First-principles data

At the PET-OMat-S (machine-learned potential) level, HfCuSn (space group P63/mmc) (remark: without LO-TO splitting) shows a highest-frequency Γ mode without LO–TO splitting of 204 cm^-1. At the SevenNet-0 (machine-learned potential) level, Co$_{2}$RuMo (space group I4/mmm, tetragonal) (remark: doubtful: it relaxed to a cell whose proportions differ from the given one's by over 8%; without LO-TO splitting) shows a highest-frequency Γ mode without LO–TO splitting of 184 cm^-1. According to DFT-PBEsol, MoRuNb$_{2}$ (space group P4/mmm, tetragonal) (remark: without LO-TO splitting) has a highest-frequency Γ mode without LO–TO splitting of 263 cm^-1. According to MACE-MPA-0 (machine-learned potential), Pb$_{2}$Mn$_{2}$Yb (space group I4/mmm, tetragonal) (remark: not the ground state; without LO-TO splitting) has a highest-frequency Γ mode without LO–TO splitting of 178 cm^-1. At the GAM level, InAuGeSe$_{4}$ (space group I$\bar{4}$, tetragonal) (remark: without LO-TO splitting) shows a highest-frequency Γ mode without LO–TO splitting of 244 cm^-1. At the rVV10 level, C$_{24}$H$_{16}$ (space group P2$_{1}$, monoclinic) (at 2 GPa) (remark: without LO-TO splitting) shows a highest-frequency Γ mode without LO–TO splitting of 3152 cm^-1. According to SevenNet-l3i5 (machine-learned potential), CrNbSi$_{3}$C$_{5}$ (space group P3m1, trigonal) (remark: without LO-TO splitting) has a highest-frequency Γ mode without LO–TO splitting of 856 cm^-1. According to DFT-PBEsol, Ru$_{3}$Co$_{2}$Sc$_{6}$ (space group Immm, orthorhombic) (remark: without LO-TO splitting) has a highest-frequency Γ mode without LO–TO splitting of 290 cm^-1. According to DFT-PBEsol, Cd$_{2}$Ga$_{3}$ (space group R$\bar{3}$m, rhombohedral) (remark: without LO-TO splitting) has a highest-frequency Γ mode without LO–TO splitting of 127 cm^-1. According to PET-OMat-S (machine-learned potential), Nb6MnIn (space group Pm-3) (remark: without LO-TO splitting) has a highest-frequency Γ mode without LO–TO splitting of 270 cm^-1. At the DFT-PBEsol level, Zn$_{3}$Hg$_{3}$S$_{4}$Te$_{2}$ (space group P3m1, trigonal) (remark: without LO-TO splitting) shows a highest-frequency Γ mode without LO–TO splitting of 321 cm^-1. At the PET-OMAD-S (machine-learned potential) level, Al5N3PBi (space group R3m) (remark: without LO-TO splitting) shows a highest-frequency Γ mode without LO–TO splitting of 757 cm^-1.